Computed values

1. surface reaction C2H2(ads) → 2 CH(ads) on Al/Co-terminated CoAl(110) with 4.4 AlCl per nm² coadsorbed, A = 0.91 nm²: RPBE//rev-vdW-DF2 (remark: the barrier may be too high, as the path starts above the reactants' lowest state) forward barrier E_a,fwd, referenced to the adsorbed reactant 1.77 eV, reverse activation barrier from the separately adsorbed products 1.43 eV, change in apparent activation energy relative to the clean surface, both measured from the gas phase 0.24 eV
2. monoclinic HfO2 in P21/c, monoclinic, Rh at the Hf position, charge -2, spin 1/2, about C1 symmetry, nucleus: Rh with 5 O at 2.02 to 2.20 Å, part of the defect and with the most spin: hybrid DFT (HSE06) (remark: transition-metal guests' couplings missed their lab check; the orbital term is left out, and may be large) isotropic hyperfine constant a_iso of rhodium-103 40.3 MHz, anisotropic ¹⁰³Rh hyperfine constant b (A∥ = a + 2b) -24.7 MHz
3. HfZrO4 in Pc, monoclinic, Ga at the Hf position next to Al at the Hf position, polar orthorhombic phase, Hf and Zr in alternate (001) planes, charge -1, spin 1/2, about C1 symmetry, nucleus: Zr with 7 O at 2.02 to 2.31 Å, 2.22 Å from the atom with the most spin: r2SCAN on HSE06 geometries (remark: this charge is never the stable one; the isotropic part lacks core polarization; in a test radical the isotropic part was over 25% off the all-electron value) axial hyperfine parameter b of ⁹¹Zr (defined by A∥ = a + 2b) -0.54 MHz
4. SiHI3* → SiHI2* + I* over Ni-terminated δ-Ni2Si(100) (axes b < a < c) in the presence of 15.3 Si per nm², A = 1.05 nm²: rev-vdW-DF2 (remark: this method missed its lab check on clean surfaces' barriers) forward barrier E_a,fwd, referenced to the adsorbed reactant 0.40 eV, reverse activation barrier from the separately adsorbed products 1.53 eV, E_TS relative to the gas-phase reactant -0.36 eV
5. amorphous indium-gallium oxide (1:5 In:Ga), Ga atom (bonded to 4 O; 3.69 Å from the defect) at an O vacancy holding one H (charge -1; as H on metal; the missing O was bonded to 3 Ga; nearest metals Ga at 1.6 Å, Ga at 1.8 Å, Ga at 2.5 Å, Ga at 3.4 Å and Ga at 3.6 Å): DFT (r2SCAN) (remark: not checked against measurements; a learned potential made the glass; metals trap two of the electrons, and in HSE06 such forms are almost never as stable as charge +1; without the cell's charged background, about 0.2 eV higher per unit of positive charge; with the core hole its sign may differ) initial-state ΔBE(Ga 1s) vs. the Ga mean in the defect-free film 0.01 eV, ΔE_B(Ga 1s, initial state) with respect to the same site in the defect-free cell -0.09 eV
6. bixbyite In2O3 in Ia-3, Mo on In's site next to a vacancy of In, on the In site with 6 O neighbours at a mean 2.19 Å and the In site with 6 O neighbours at a mean 2.19 Å, net spin 1 μB at charge +3 and 0 μB at charge +2: DD-r2SCAN (remark: one charge is never the lowest (negative U)) configuration coordinate displacement ΔQ for the +3/+2 transition 3.44 amu^½ Å, largest shift in atomic position between the relaxed +3 and +2 charge states 0.14 Å
7. HF2⁻-induced splitting of Si(OH)2F-OSiH3 (SiO2 model cluster) at its Si–O bond under aqueous conditions, cluster-continuum, 1 added explicit waters, etchant at 1 M, addition–elimination via an adduct: DLPNO-CCSD(T)/CBS//B3LYP-D4 plus ωB97M-V/SMD solvation (remark: this method missed its lab check; with so few waters the separated reactants lie too high, so the etchant seems too reactive) complexation free energy at 25 °C (reactant complex minus separated reactants) 7.2 kJ mol⁻¹, ΔG‡(TS1) vs. separated reactants (Si–F formation, 25 °C) 22.4 kJ mol⁻¹, ΔG(separated reactants → intermediate adduct) at 25 °C 5.3 kJ mol⁻¹, Gibbs free energy of TS2 (Si–O bond cleavage with H transfer) relative to the separated reactants at 25 °C 34.0 kJ mol⁻¹, free energy of the product complex with respect to the isolated reactants at 25 °C -19.3 kJ mol⁻¹
8. ZnO, Ga at the Zn position next to Ag at the Zn position, q = 0: DFT (r2SCAN) Bader atomic charge at a single O site (distance to defect centre: 1.3 Å) -1.27 e, O Bader charge averaged over 2 atoms located 2.5 Å from the center of the defect -1.29 e, Bader atomic charge at a single O site (distance to defect centre: 2.7 Å) -1.24 e, Bader atomic charge at a single O site (distance to defect centre: 2.8 Å) -1.24 e, Bader atomic charge at a single O site (distance to defect centre: 3.4 Å) -1.29 e, Bader atomic charge at a single Zn site (distance to defect centre: 3.6 Å) 1.27 e
9. the transition state of the gas-phase ligand exchange BBr(CH3)2 + Al(CH3)3 → B(CH3)3 + Al(CH3)2Br, singlet path: ωB97X-D3(BJ) B-Br distance (breaking bond) 2.03 Å, B–Br Mayer BO (bond being broken) 0.94, Al-C distance (breaking bond) 2.00 Å, Al–C Mayer BO (bond being broken) 0.91, bond-forming B···C distance 2.52 Å, forming-bond B-C Mayer BO 0.19
10. H interstitial near the interface between HfO2 and Ga-terminated GaAs(001), 4.4 Å into the amorphous HfO2 from interface 2, the lower cation-terminated (001) face of GaAs against HfO2, bonded to 1 O at charge +1, bonded to 2 Hf at charge -1: hybrid DFT (HSE06) (remark: one site in one model; shallow levels aren't counted; includes a wider rearrangement of the stack) charge state with the lowest formation energy at every Fermi level in the GaAs gap 1 e
11. single GaS sheet placed on a single polar sheet of CuGaP2Se6, √3×√3-on-1×1 stacking rotated by 30°, strain put on the polar layer, its polarization switched from pointing away from GaS to pointing toward it: rev-vdW-DF2 (remark: not checked against measurements; sensitive to the choice of valence shells) energy change per unit area -0.81 meV/Å²
12. 4H-SiC, F interstitial defect next to Mg at the Si position, 4H polytype, charge state +1, S = 1, at the quasi-cubic Si site, approximately Cs symmetry: r2SCAN on HSE06 geometries (remark: such values missed their lab check; not corrected for spin contamination; D's sign means little) axial ZFS D_SS from the spin-spin interaction alone -1576 MHz, magnitude of the spin-spin contribution to the fine-structure parameter E 508 MHz
13. the reaction Zr(CH3O)(MeCp)2(CH3)* → Zr(MeCp)2(CH3)* + CH3O* on Al-terminated D023-ZrAl3(110): rev-vdW-DF2 (remark: this method puts whole depositions too far uphill) ΔE of reaction with adsorbates at infinite separation -0.62 eV
14. bare Si(001) slab with the (2×1) reconstruction, band of the antisymmetric Si-Cl stretch of Cl bonded to Si (2 modes per cell) at the reacting site after the step SiHCl3(g) → SiCl3* + H* (at the two atoms of one dimer (bare Si and bare Ge)), simulation cell of 2.4 nm²: rev-vdW-DF2 (remark: not checked against measurements; the product may have lower forms) infrared intensity I_⊥ (per cell, field perpendicular to the surface plane) 44 km/mol
15. amorphous Si2N2O terminated with 1.7 NH2, 3.4 OH and 3.4 NH groups per nm², etch step (*NH)(*O)SiF2 + HF(g) + HF(g) → (*NH)SiF3 + *OH + HF(g) (HF breaking the Si-O back bond, with a second HF as the proton's relay; once the site has reacted with 1 HF), the Si whose 1.62 Å bond is severed, initially bonded to F (1.58, 1.60 Å), O (1.62 Å) and N (1.68 Å), simulation cell of 1.18 nm²: rev-vdW-DF2//r2SCAN+rVV10 (remark: not checked against measurements; one patch of a glass that a learned potential made; one site of one small amorphous model; the surface is metastable, as it has a lower form) ΔE_rxn (separated reactants → separated products, best site found) -0.73 eV
16. AlAs, F interstitial defect, defects of charge -1 at 1 × 10²⁰ cm⁻³, no scattering by free electrons or holes: HSE06 (partly with r2SCAN force constants) + T-matrix and Boltzmann transport (remark: the same calculation in r2SCAN missed its lab check on dopants that give free carriers; the defect's scattering is probably a little low) mean defect-induced phonon scattering rate at 0.5 THz 0.017 ns⁻¹, mean defect-induced phonon scattering rate at 1 THz 0.31 ns⁻¹, mean defect-induced phonon scattering rate at 1.5 THz 2.0 ns⁻¹, mean defect-induced phonon scattering rate at 2 THz 16 ns⁻¹, mean defect-induced phonon scattering rate at 3 THz 65 ns⁻¹, mean defect-induced phonon scattering rate at 4 THz 53 ns⁻¹